trigonal Ta2Na2SeS3(11-20) (P3m1), 6.8 Å slab by HSE06 (remark: doubtful: it includes the strain energy of another functional's geometry) => surface energy σ 1.2 J/m2
orthorhombic Fe2GeO5 (Cmcm) by rigid-ion Morse (force field) => volume 11 Å³/atom